Task: estimate the r2SCAN+rVV10 + harmonic transition-state theory on rescaled rev-vdW-DF2 geometries and vibrations result for outward migration of H at the Si-terminated (011) surface of MnP-type RhSi (axes b < a < c, the most weakly bound atom of an adsorbed layer of 10.1 H atoms/nm² (8 per cell), with the others left on the surface, from its most stable site 2.15 to 4.3 Å deep to that up to 2.15 Å deep, no tunneling) (remark: not checked against measurements).
Answer: log10 k (k in s⁻¹) at 200 °C 9.3, log10 k (k in s⁻¹) at 300 °C 10.0 and log10 k (k in s⁻¹) at 400 °C 10.5